compound; symmetry; case; method; remark; surface energy per unit area [J m⁻²]
KBa7Sb3Te3; R3; (10-10)-oriented surface; r²SCAN+rVV10; may be polar; 0.62
tantalum borate; I4_1/a; (100)-oriented surface; r²SCAN; -; 0.74